Computed values

| compound | system | functional | remark | shortest bond length Cu-Cu [Å] | longest bond length Cu-Cu [Å] | bond length Cu-Br (to the adsorbate) [Å] |
|---|---|---|---|---|---|---|
| adsorbate-free Cu (111) facet | surface Cu atom (bonded to 9 Cu, and to Br of the adsorbate; level with the adsorbate-free surface's top heavy atom; one of 10 alike) beside reacted SnBr4 (split into Br2Sn (on Cu) and 2 × Br (on Cu)), coverage = 1.14/nm2 | r²SCAN+rVV10 | other products may be lower | 2.48 | 2.54 | 2.49 |